Relaxed structures from a DFT study of interstitial Li at the As core of the 90° Shockley partial in BAs (F-43m)

They can include metastable forms and reference structures, such as a clean host or a free molecule. Learned potentials proposed many of the starting structures, and made any amorphous part.

The defect in the dipole's cell (As288B288Li, charge -2, net moment 1 μB), relaxed in r2SCAN:
577
Lattice="16.5858 -16.6472 0.0114 18.557 16.6472 -0.0169 0 0 13.5337" pbc="T T T"
As 17.342 -14.206 0.036
B 19.249 -13.493 0.031
As 13.296 -11.449 0.025
As 19.159 -11.422 0.022
B 15.246 -10.738 0.024
B 21.073 -10.7 0.015
As 9.279 -8.684 0.018
As 15.208 -8.656 0.018
As 21.043 -8.647 0.011
B 11.255 -7.967 0.005
B 17.165 -7.963 0.017
As 17.183 -5.887 0.018
As 22.986 -5.916 0.003
B 24.927 -5.267 0.014
B 7.255 -5.171 0.012
B 13.264 -5.176 0.013
B 19.144 -5.198 0.014
As 24.956 -3.226 0.013
As 30.642 -3.209 0.007
As 7.191 -3.078 0.007
As 13.341 -3.088 0.015
As 19.228 -3.125 0.018
B 26.891 -2.609 0.027
B 3.219 -2.43 0.032
B 15.355 -2.416 0.017
B 21.194 -2.44 0.01
As 21.379 -0.366 0.011
As 32.356 -0.375 0.02
As 15.57 -0.34 0.032
B 17.555 0.349 0.02
B 30.401 0.279 0.034
As 23.706 2.344 -0.004
As 30.008 2.35 0.039
As 17.787 2.422 0.017
As 6.494 2.49 0.011
As 12.061 2.555 0.026
B 25.791 2.986 0.008
B 19.776 3.115 0.017
B 31.945 3.12 0.018
B 13.996 3.18 0.012
As 25.837 5.11 -0.006
As 14.074 5.23 0.007
As 19.882 5.19 0.012
B 27.828 5.837 0.014
B 16.017 5.906 0.008
B 21.866 5.873 0.014
As 16.05 7.967 0.006
As 21.9 7.959 0.008
B 12.194 8.639 -0.002
B 17.992 8.662 0.006
B 23.87 8.653 0.008
As 12.186 10.676 0
As 17.975 10.733 0.006
As 23.857 10.75 0.004
B 14.105 11.385 -0.004
B 19.914 11.432 0.007
As 19.842 13.508 0.011
B 15.946 14.181 0.004
As 27.048 -0.606 0.123
As 3.006 -0.337 0.081
B 1.016 0.353 0.057
B 6.745 0.394 0.083
B 11.6 0.571 0.302
B 9.95 0.567 0.997
As 9.327 2.543 1.529
As 10.304 -3.007 1.594
As 29.415 -0.521 1.647
B 7.365 5.972 1.645
As 14.417 -14.221 1.723
B 16.341 -13.502 1.722
As 16.244 -11.43 1.715
As 22.044 -11.394 1.697
B 12.257 -10.787 1.71
B 18.178 -10.729 1.712
As 12.238 -8.676 1.702
As 18.142 -8.657 1.708
As 23.933 -8.644 1.679
B 8.287 -7.966 1.708
B 14.213 -7.97 1.71
B 20.082 -7.958 1.704
B 25.875 -7.997 1.693
As 25.873 -5.969 1.698
As 14.231 -5.875 1.711
As 20.099 -5.893 1.705
As 8.289 -5.84 1.698
B 27.807 -5.324 1.71
B 16.213 -5.193 1.711
B 22.047 -5.212 1.698
B 10.28 -5.126 1.652
As 27.809 -3.304 1.721
As 4.246 -3.104 1.724
As 16.295 -3.113 1.716
As 22.118 -3.145 1.702
B 29.697 -2.55 1.698
B 24.071 -2.487 1.706
B 6.201 -2.365 1.735
B 12.385 -2.354 1.687
B 18.283 -2.426 1.712
As 18.466 -0.351 1.722
As 24.21 -0.402 1.696
B 20.457 0.335 1.711
B 26.196 0.268 1.733
B 33.249 0.34 1.714
B 14.688 0.364 1.732
As 26.734 2.29 1.718
As 14.895 2.441 1.706
As 20.729 2.405 1.707
As 3.647 2.455 1.716
B 28.869 2.963 1.704
B 16.856 3.127 1.708
B 22.766 3.072 1.707
B 5.522 3.197 1.694
B 11.177 3.309 1.686
As 28.83 5.104 1.698
As 16.96 5.199 1.701
As 22.848 5.16 1.701
As 11.204 5.313 1.691
B 24.853 5.825 1.701
B 13.141 5.939 1.695
B 18.922 5.892 1.702
As 24.874 7.947 1.695
As 13.158 7.975 1.694
As 18.961 7.968 1.699
B 15.089 8.662 1.697
B 20.921 8.663 1.699
As 15.07 10.718 1.697
As 20.908 10.746 1.699
B 16.993 11.422 1.697
B 22.863 11.456 1.698
As 16.92 13.49 1.698
B 18.833 14.2 1.701
As 18.629 16.292 1.713
As 12.725 -0.283 1.772
B 3.975 0.376 1.782
As 6.04 -0.265 1.877
As 9.845 -0.236 3.032
B 9.404 -2.299 3.294
B 8.351 3.28 3.252
As 8.332 5.302 3.314
As 17.338 -14.206 3.415
B 19.247 -13.491 3.414
As 13.288 -11.455 3.4
As 19.157 -11.424 3.403
B 15.24 -10.743 3.402
B 21.075 -10.717 3.395
As 9.278 -8.687 3.395
As 15.207 -8.661 3.399
As 21.042 -8.659 3.393
B 11.249 -7.956 3.387
B 17.164 -7.967 3.399
B 22.972 -7.972 3.378
As 17.184 -5.891 3.399
As 22.977 -5.93 3.387
As 11.257 -5.836 3.371
B 24.916 -5.294 3.385
B 13.252 -5.161 3.402
B 19.144 -5.199 3.397
B 7.307 -5.111 3.399
As 24.943 -3.265 3.392
As 30.632 -3.196 3.405
As 13.308 -3.064 3.412
As 19.229 -3.126 3.399
As 7.298 -2.974 3.396
B 26.86 -2.606 3.402
B 3.199 -2.433 3.408
B 15.337 -2.408 3.411
B 21.194 -2.441 3.397
As 21.378 -0.367 3.408
As 32.31 -0.376 3.389
As 2.975 -0.341 3.428
B 23.359 0.282 3.422
B 30.319 0.285 3.369
B 0.997 0.353 3.413
B 11.787 0.396 3.447
B 17.54 0.351 3.425
As 23.714 2.347 3.419
As 17.786 2.424 3.401
As 29.982 2.359 3.381
As 12.024 2.483 3.375
As 6.472 2.558 3.399
B 25.808 2.995 3.426
B 13.973 3.143 3.394
B 19.777 3.116 3.395
B 31.931 3.114 3.385
As 25.84 5.114 3.407
As 14.061 5.209 3.387
As 19.886 5.194 3.392
B 27.835 5.834 3.387
B 16.009 5.894 3.391
B 21.873 5.879 3.389
B 10.251 5.972 3.375
As 10.252 7.995 3.382
As 16.044 7.96 3.388
As 21.909 7.97 3.387
B 12.196 8.642 3.387
B 17.987 8.658 3.39
B 23.887 8.67 3.384
As 12.186 10.674 3.39
As 17.969 10.73 3.389
As 23.885 10.782 3.384
B 14.1 11.394 3.393
B 19.907 11.429 3.389
As 19.829 13.504 3.39
B 15.938 14.185 3.389
As 26.691 -0.59 3.486
As 15.54 -0.333 3.45
B 6.929 0.563 3.7
B 8.572 0.559 4.407
As 9.19 2.525 4.93
As 10.291 -3.007 5.044
B 7.372 5.958 5.031
As 14.402 -14.226 5.1
B 16.332 -13.51 5.104
As 16.239 -11.435 5.096
As 22.04 -11.387 5.094
B 12.282 -10.753 5.088
B 18.174 -10.734 5.095
As 12.254 -8.658 5.079
As 18.137 -8.663 5.091
As 23.936 -8.65 5.064
B 8.285 -7.969 5.085
B 14.222 -7.961 5.089
B 20.076 -7.968 5.086
B 25.873 -7.984 5.08
As 25.869 -5.956 5.084
As 14.239 -5.873 5.087
As 20.09 -5.905 5.088
As 8.289 -5.846 5.085
B 27.806 -5.304 5.087
B 16.219 -5.193 5.09
B 22.032 -5.231 5.081
B 10.273 -5.127 5.068
As 27.789 -3.274 5.089
As 22.097 -3.175 5.087
As 4.226 -3.123 5.09
As 16.305 -3.116 5.093
B 24.038 -2.555 5.087
B 29.654 -2.502 5.09
B 6.159 -2.369 5.086
B 18.291 -2.426 5.091
B 12.336 -2.348 5.125
As 24.3 -0.532 5.089
As 18.482 -0.351 5.1
As 29.472 -0.413 5.089
B 20.456 0.34 5.091
B 27.524 0.291 5.091
B 33.229 0.337 5.096
B 3.853 0.371 5.13
As 26.98 2.328 5.082
As 14.879 2.44 5.096
As 20.718 2.412 5.088
As 3.642 2.46 5.095
B 16.851 3.122 5.09
B 22.737 3.09 5.083
B 28.95 3.076 5.079
B 5.524 3.215 5.096
B 11.127 3.18 5.062
As 11.175 5.239 5.063
As 16.958 5.197 5.084
As 22.84 5.172 5.082
As 28.879 5.163 5.069
B 13.121 5.902 5.077
B 18.922 5.889 5.083
B 24.84 5.851 5.077
As 13.147 7.951 5.076
As 18.96 7.964 5.081
As 24.868 7.959 5.076
B 15.082 8.647 5.079
B 20.919 8.657 5.08
As 15.068 10.706 5.079
As 20.904 10.739 5.078
B 16.99 11.422 5.08
B 22.855 11.442 5.075
As 16.92 13.495 5.082
B 18.837 14.201 5.085
As 18.637 16.293 5.095
As 5.803 -0.286 5.178
As 12.492 -0.258 5.248
B 14.569 0.371 5.154
As 8.678 -0.266 6.41
B 9.135 -2.329 6.668
As 26.684 -0.595 6.692
B 25.796 2.995 6.729
B 8.347 3.26 6.664
As 8.323 5.288 6.718
B 27.83 5.844 6.745
As 17.339 -14.208 6.798
B 19.247 -13.495 6.797
As 13.295 -11.449 6.78
As 19.157 -11.425 6.788
B 15.245 -10.739 6.788
B 21.071 -10.704 6.781
As 9.279 -8.68 6.776
As 15.207 -8.657 6.783
As 21.039 -8.653 6.778
B 11.256 -7.965 6.767
B 17.164 -7.964 6.784
B 22.971 -7.97 6.761
As 11.271 -5.856 6.752
As 17.182 -5.888 6.784
As 22.977 -5.929 6.771
B 24.915 -5.293 6.783
B 7.255 -5.171 6.777
B 13.264 -5.175 6.779
B 19.143 -5.199 6.782
As 24.941 -3.266 6.782
As 30.63 -3.197 6.776
As 7.191 -3.078 6.773
As 13.342 -3.088 6.781
As 19.225 -3.126 6.786
B 26.859 -2.609 6.776
B 3.218 -2.43 6.797
B 15.355 -2.415 6.783
B 21.191 -2.442 6.779
As 21.371 -0.368 6.775
As 32.312 -0.377 6.797
As 3.002 -0.338 6.843
As 15.57 -0.34 6.798
B 17.554 0.348 6.786
B 23.353 0.279 6.754
B 30.327 0.28 6.808
B 1.01 0.353 6.816
B 6.746 0.394 6.849
As 23.705 2.346 6.75
As 17.786 2.422 6.783
As 30.002 2.354 6.765
As 6.494 2.49 6.777
As 12.061 2.555 6.794
B 19.775 3.115 6.781
B 31.943 3.118 6.78
B 13.997 3.179 6.779
As 25.837 5.115 6.751
As 14.074 5.23 6.774
As 19.882 5.19 6.777
B 16.017 5.907 6.774
B 21.865 5.874 6.774
B 10.249 5.952 6.751
As 10.251 7.984 6.756
As 16.05 7.968 6.772
As 21.9 7.959 6.773
B 12.193 8.637 6.764
B 17.991 8.663 6.772
B 23.87 8.653 6.769
As 12.184 10.672 6.763
As 17.974 10.734 6.771
As 23.857 10.75 6.769
B 14.098 11.392 6.764
B 19.913 11.433 6.772
As 19.84 13.508 6.775
B 15.937 14.183 6.772
B 11.6 0.571 7.069
B 9.95 0.567 7.764
As 9.327 2.543 8.296
As 23.933 -8.644 8.447
B 10.28 -5.126 8.418
As 10.304 -3.006 8.36
As 26.695 2.256 8.429
B 28.919 2.952 8.426
As 28.859 5.145 8.419
B 24.843 5.831 8.449
B 7.365 5.972 8.412
As 14.423 -14.222 8.482
B 16.344 -13.502 8.487
As 16.245 -11.429 8.479
As 22.044 -11.394 8.464
B 12.283 -10.774 8.472
B 18.178 -10.729 8.478
As 12.244 -8.666 8.466
As 18.142 -8.657 8.475
B 8.286 -7.966 8.468
B 14.219 -7.965 8.476
B 20.082 -7.958 8.471
B 25.875 -7.997 8.463
As 25.873 -5.969 8.468
As 14.233 -5.872 8.477
As 20.098 -5.894 8.473
As 8.289 -5.839 8.463
B 27.806 -5.321 8.466
B 16.215 -5.192 8.478
B 22.046 -5.214 8.466
As 27.807 -3.299 8.459
As 4.246 -3.104 8.489
As 16.296 -3.112 8.483
As 22.115 -3.147 8.471
B 24.068 -2.492 8.469
B 29.696 -2.546 8.481
B 6.201 -2.365 8.501
B 12.386 -2.354 8.454
B 18.284 -2.426 8.48
As 29.409 -0.514 8.525
As 18.465 -0.351 8.488
As 24.199 -0.408 8.482
As 12.725 -0.282 8.539
B 26.185 0.243 8.453
B 20.455 0.334 8.48
B 33.251 0.339 8.473
B 3.975 0.375 8.545
B 14.689 0.364 8.499
As 14.895 2.441 8.473
As 20.727 2.405 8.472
As 3.647 2.455 8.481
B 16.857 3.127 8.474
B 22.765 3.073 8.465
B 5.521 3.197 8.46
B 11.177 3.309 8.454
As 16.96 5.199 8.467
As 22.842 5.161 8.463
As 11.204 5.313 8.459
B 13.141 5.939 8.462
B 18.923 5.892 8.467
As 13.158 7.975 8.46
As 18.962 7.968 8.465
As 24.871 7.952 8.458
B 15.089 8.662 8.462
B 20.921 8.663 8.464
As 15.07 10.718 8.461
As 20.908 10.746 8.465
B 16.993 11.422 8.462
B 22.863 11.455 8.463
As 16.921 13.489 8.462
B 18.833 14.199 8.464
As 18.631 16.291 8.471
As 6.04 -0.265 8.641
As 9.845 -0.237 9.799
B 8.351 3.281 10.019
B 22.977 -7.964 10.145
As 11.258 -5.833 10.139
B 9.404 -2.299 10.061
As 27.022 -0.602 10.087
B 30.402 0.265 10.144
As 12.024 2.483 10.142
Li 27.845 3.68 10.143
As 8.332 5.303 10.082
B 10.252 5.973 10.143
As 17.341 -14.205 10.181
B 19.249 -13.489 10.181
As 13.298 -11.449 10.168
As 19.159 -11.422 10.17
B 15.248 -10.739 10.17
B 21.077 -10.713 10.162
As 9.279 -8.669 10.163
As 15.21 -8.658 10.167
As 21.045 -8.654 10.161
B 11.256 -7.954 10.155
B 17.167 -7.965 10.166
As 17.185 -5.889 10.166
As 22.985 -5.918 10.156
B 24.926 -5.271 10.154
B 13.253 -5.16 10.169
B 19.145 -5.197 10.165
B 7.307 -5.112 10.166
As 24.954 -3.23 10.162
As 30.643 -3.205 10.172
As 13.308 -3.063 10.18
As 19.231 -3.125 10.168
As 7.298 -2.974 10.163
B 26.887 -2.608 10.156
B 3.2 -2.434 10.174
B 15.337 -2.408 10.179
B 21.195 -2.441 10.167
As 21.377 -0.368 10.175
As 32.362 -0.377 10.169
As 2.978 -0.34 10.191
As 15.541 -0.333 10.218
B 23.356 0.271 10.207
B 1.003 0.354 10.174
B 11.787 0.396 10.214
B 17.541 0.351 10.193
As 23.689 2.339 10.184
As 30.039 2.333 10.15
As 17.787 2.424 10.168
As 6.472 2.559 10.166
B 25.759 2.959 10.188
B 13.973 3.143 10.161
B 19.779 3.116 10.163
B 31.961 3.122 10.154
As 25.797 5.136 10.174
As 14.062 5.209 10.154
As 19.886 5.194 10.158
B 16.01 5.894 10.157
B 21.872 5.88 10.156
B 27.842 5.87 10.154
As 10.253 7.997 10.15
As 16.045 7.959 10.154
As 21.909 7.97 10.154
B 12.196 8.646 10.152
B 17.988 8.657 10.156
B 23.886 8.67 10.151
As 12.187 10.68 10.152
As 17.971 10.729 10.155
As 23.885 10.783 10.151
B 14.106 11.389 10.16
B 19.908 11.428 10.155
As 19.831 13.504 10.155
B 15.95 14.181 10.157
B 6.929 0.563 10.467
B 8.571 0.559 11.174
As 9.19 2.525 11.697
As 12.256 -8.654 11.85
As 23.939 -8.644 11.832
B 25.875 -7.976 11.847
B 22.038 -5.22 11.849
B 10.274 -5.128 11.837
As 10.291 -3.007 11.812
B 11.127 3.18 11.829
As 11.176 5.239 11.83
B 13.121 5.904 11.843
B 7.373 5.961 11.798
As 13.147 7.953 11.842
As 18.961 7.964 11.848
As 24.866 7.962 11.848
B 15.085 8.643 11.846
B 20.92 8.657 11.848
As 15.073 10.699 11.845
As 20.904 10.738 11.845
B 16.994 11.418 11.847
B 22.855 11.442 11.843
As 16.928 13.49 11.849
As 14.416 -14.226 11.875
B 16.341 -13.505 11.873
As 16.242 -11.432 11.865
As 22.042 -11.385 11.862
B 12.3 -10.75 11.859
B 18.177 -10.731 11.863
As 18.14 -8.66 11.859
B 8.284 -7.97 11.86
B 14.225 -7.959 11.857
B 20.079 -7.963 11.853
As 14.24 -5.872 11.855
As 20.095 -5.9 11.855
As 25.874 -5.944 11.852
As 8.289 -5.846 11.854
B 27.814 -5.299 11.855
B 16.22 -5.193 11.858
As 27.807 -3.269 11.857
As 22.112 -3.164 11.854
As 4.225 -3.122 11.857
As 16.305 -3.116 11.86
B 24.048 -2.508 11.854
B 29.678 -2.507 11.857
B 6.159 -2.369 11.854
B 18.291 -2.425 11.859
B 12.336 -2.348 11.893
As 24.349 -0.485 11.854
As 18.484 -0.35 11.868
As 29.548 -0.409 11.858
As 5.803 -0.286 11.945
B 27.542 0.242 11.87
B 20.458 0.339 11.86
B 33.274 0.338 11.865
B 3.852 0.371 11.897
B 14.57 0.371 11.921
As 26.944 2.259 11.907
As 14.879 2.44 11.863
As 20.719 2.411 11.857
As 3.643 2.462 11.863
B 28.972 3.044 11.889
B 16.852 3.122 11.857
B 22.739 3.091 11.859
B 5.525 3.217 11.863
As 16.958 5.197 11.851
As 22.833 5.173 11.853
As 28.897 5.18 11.879
B 18.923 5.888 11.851
B 24.83 5.854 11.864
B 18.844 14.199 11.852
As 18.661 16.294 11.863
As 12.492 -0.258 12.015
As 8.677 -0.266 13.177
B 9.135 -2.329 13.436
B 8.347 3.261 13.431
B 22.976 -7.961 13.527
As 11.271 -5.858 13.521
B 23.36 0.277 13.507
As 8.323 5.288 13.485
B 10.25 5.953 13.517
As 10.252 7.986 13.521
